An O atom (bonded to 2 In, 1 Ga and 1 Zn; 3.06 Å from the defect) at an O vacancy (charge +2; the missing O was bonded to 2 In and 1 Ga; nearest metals In at 2.1 Å, In at 2.5 Å, Ga at 2.6 Å, Ga at 3.2 Å and Zn at 3.6 Å) in amorphous InGaZnO<sub>4</sub> with a low mass density of 5.53 g cm⁻³ was studied in HSE06 on r2SCAN geometries (remark: such values missed their lab check; a learned potential made the glass; includes a lasting rearrangement of the glass), where its electric quadrupole coupling constant C_Q of the O-17 nucleus equals -2.66 MHz.